compound; space group; case; theory; remark; result; experiment
Fe2 Pd1 Pt5; I4/mmm; -; EAM (force field); not the ground state; "shear modulus (VRH average) 76.73 GPa; Young's modulus E in the Hill approximation 210.3 GPa; single-crystal elastic constant C11 384.5 GPa; single-crystal elastic constant C12 186.5 GPa; single-crystal elastic constant C13 236.4 GPa; single-crystal elastic constant C33 340.9 GPa"; -
Ca1 F6 Pb1; Fm-3m; 8 GPa; GGA-PBEsol; without LO-TO splitting; highest optical phonon frequency at Γ 659 cm⁻¹; -
AgGeSiP3; Cm; -; GGA-PBEsol; without LO-TO splitting; highest optical phonon frequency at Γ 489 cm⁻¹; -
Br2 I1 Rb1; P63/mmc; -; HSE; -; V/N 55.7 A^3/atom; -
Ba3 Mg1 O1; Pm-3m; -2% equibiaxial strain in (001); SevenNet-0 (machine-learned potential); -; lowest optical phonon frequency at Γ (imaginary shown as negative) 49.10 cm⁻¹; -
K2 Nb1 O6 Ta1; Imm2; -2% equibiaxial strain in (010); HSE; doubtful: the cell's symmetry or starting geometry may have kept it from a lower structure; theoretical band-gap energy 3.17 eV; unstrained KTa0.5Nb0.5O3 (alloy): band gap = 3.6 eV
Al1 Co1 Ir1 Ta1; R3m; -; r²SCAN+rVV10; -; "orientationally averaged effective hole mass (harmonic average) 1.034 m_e; largest on-site spin moment 1.653 Bohr magnetons"; -
Cu3 Pt1 Rh2; Amm2; -; GGA-PBEsol; -; lowest optical phonon frequency at Γ (imaginary shown as negative) 118.0 cm⁻¹; -
4H-SiC; P63mc; started as P63mc; PET-OMAD-S (machine-learned potential); -; "shear modulus (VRH average) 176.9 GPa; Young's modulus E in the Hill approximation 415.5 GPa; single-crystal elastic constant C11 474.1 GPa; single-crystal elastic constant C12 111.9 GPa; single-crystal elastic constant C13 53.33 GPa; single-crystal elastic constant C33 530.9 GPa"; "Young's modulus = 440 GPa (4-layer polytype, ceramic, mixed 4H/6H, powder with 0.22 wt% O, 3.19 g/cm3), C11 = 502 GPa (hexagonal (4H, 6H), single crystal, one value given for both 4H and 6H), C12 = 95 GPa (hexagonal (4H, 6H), single crystal, one value given for both 4H and 6H), C13 = 52 GPa (4H, 300 K), C33 = 547 GPa (4H, single crystal, Brillouin scattering); SiC (alpha, P63mc): shear modulus = 180 GPa (ceramic, 298 K, sintered, nearly fully dense, B and C sintering aids)"
Ge2 Sb1 Sc1 Se5; Cm; -; HLE17; doubtful; average electron effective mass 0.51 m_e; -
HfTiTaPd; P4mm; -; r²SCAN; doubtful; "Drude plasma frequency for light polarized along c 3.659 eV; ρ_0λ along c 15.09 10⁻¹⁶ Ω m²"; -
GaAl6BN8; F-43m; at 4.5 GPa; HSE; -; theoretical lowest direct bandgap 4.506 eV; -
Mn1 Nb2 Zr1; Immm; -; GGA-PBEsol; -; "mean density of states in a window of roughly ±0.2 eV centred on E_F 0.801 states/eV per atom; ⟨v_F⟩ 4.110 10⁵ m/s; shear modulus (VRH average) 51.45 GPa; Young's modulus E in the Hill approximation 140.4 GPa; Voigt-Reuss-Hill Poisson ratio ν_VRH 0.365; polycrystalline longitudinal sound velocity 5.397 km s⁻¹"; -
CaCd3; Pm-3m; -; r²SCAN; -; "mean density of states in a window of roughly ±0.2 eV centred on E_F 0.520 states/eV per atom; ⟨v_F⟩ 8.602 10⁵ m/s; orientationally averaged unscreened plasma frequency 7.538 eV; direction-averaged ρλ 9.060 10⁻¹⁶ Ω m²"; -
Pb2 S1 Se2 Zn1; Imm2; -; AM05; -; bulk modulus B_0 32 GPa; -
Li2BaCdSb2; C2/m; -; HSE; without LO-TO splitting; highest optical phonon frequency at Γ 336 cm⁻¹; -